1. bare ($\bar{1}$11) surface of monoclinic HfO$_{2}$, Al atom (bonded to 3 Cl, and to O of the surface) of intact adsorbed AlCl3, coverage 0.76 per nm²: r2SCAN+rVV10 minimum Al–Cl bond length 2.09 angstrom, longest Al-Cl bond distance 2.21 angstrom, adsorbate–substrate bond distance d(Al–O) 1.74 angstrom, perpendicular height above the outermost heavy atom of the adsorbate-free substrate 1.6 angstrom
2. SiO$_{2}$(101) (α-cristobalite) with 4.9 Si-H per nm², Al atom (bonded to 3 Cl, and to O of the surface) of intact adsorbed AlCl3, coverage 0.61 per nm²: r2SCAN+rVV10 minimum Al–Cl bond length 2.10 angstrom, longest Al-Cl bond distance 2.11 angstrom, adsorbate–substrate bond distance d(Al–O) 1.98 angstrom, perpendicular height above the outermost heavy atom of the adsorbate-free substrate 2.1 angstrom